Simulation summary

1. monoclinic HfO2, Va_O, charge +1, spin 1/2, on the O site with 3 Hf at a mean 2.08 Å, about C1 symmetry, nucleus: Hf with 6 O at 2.03 to 2.22 Å, with the most spin: DD-PBE0 on HSE06 geometries (remark: hardly checked against measurements for such a metal; the orbital term is left out, and may be large; the isotropic part lacks core polarization) ¹⁷⁷Hf Fermi contact hyperfine interaction 143 MHz, ¹⁷⁷Hf anisotropic hyperfine parameter b (A∥ = a + 2b) 12.5 MHz